Calculated properties

* W2Mo2GeSi7 [P4mm], neutral Ge vacancy, 48-atom cell, from the pure elements: PET-OMat-S (machine-learned potential) E_f 1.45 eV
* SnGe15 [Amm2], neutral Ge vacancy (site 8 of 11), 32-atom cell, Sn-rich: DFT (PBEsol) (remark: doubtful) E_f 2.26 eV
* CaInCl3 [Cmcm], neutral Cl vacancy (site 2 of 2), 30-atom cell, from the pure elements: DFT-LDA (remark: doubtful: it includes the strain energy of another functional's geometry) E_f 4.64 eV
* Ta2Fe3Co [R-3m, #166], neutral O interstitial, 24-atom cell, chemical potentials of the pure elements: r2SCAN meta-GGA E_f -1.44 eV
* Sr2Al7Si [P-4m2, #115], neutral Al vacancy (site 4 of 5), 40-atom cell, chemical potentials of the pure elements: HSE06 hybrid DFT (remark: doubtful: it includes the strain energy of another functional's geometry) E_f 0.53 eV
* ordered Sn0.5Ge0.5Se [Cm, #8], neutral Se self-interstitial, 48-atom cell, chemical potentials of the pure elements: vdW-DF3-opt1 (remark: doubtful: it includes the strain energy of another functional's geometry) E_f 2.02 eV
* NaLaTi2O6 [Pmn2_1, #31], neutral Li interstitial, 40-atom cell, chemical potentials of the pure elements: BEEF-vdW (remark: doubtful: it includes the strain energy of another functional's geometry) E_f 0.00 eV
* CrPt2Al [P4/mmm, #123], neutral Al vacancy, 32-atom cell, chemical potentials of the pure elements: r2SCAN+rVV10 E_f 2.84 eV
* Hf2Rh [Fd-3m], neutral Hf-on-Rh antisite, 24-atom cell, Rh-rich: PET-OMat-S (machine-learned potential) E_f 2.95 eV
* In2BiSbTe4 [P2/m, #10], neutral Bi vacancy, 32-atom cell, chemical potentials of the pure elements: SOGGA (remark: doubtful) E_f 0.38 eV
* In2Ga2SnO8 [C2/m, #12], neutral In antisite on the Ga site, 39-atom cell, chemical potentials of the pure elements: r2SCAN meta-GGA E_f 0.70 eV
* CsRb3Cu2As2 [Pm], neutral Cs-on-Rb antisite (next to 4 As, 2 Cs, 4 Cu and 4 Rb), 32-atom cell, from the pure elements: r2SCAN meta-GGA E_f -0.06 eV
* Tl2ZnI4 [P2_1, #4], neutral I vacancy (site 2 of 4), 28-atom cell, chemical potentials of the pure elements: HSE06 hybrid DFT (remark: doubtful: it includes the strain energy of another functional's geometry) E_f 3.24 eV
* TaVMo6 [P4/mmm, #123], neutral vanadium antisite on the Mo site (site 1 of 3), 32-atom cell, chemical potentials of the pure elements: BEEF-vdW (remark: doubtful: it includes the strain energy of another functional's geometry) E_f -0.18 eV
* MgSc3Au2 [Pmc2_1, #26], neutral Mg vacancy, 24-atom cell, chemical potentials of the pure elements: PET-OMAD-S (machine-learned potential) E_f 1.70 eV
* Ti4Si2CN [P-3m1], neutral Ti vacancy (next to 3 N), 32-atom cell, from the pure elements: DFT (PBEsol) (remark: doubtful) E_f 3.52 eV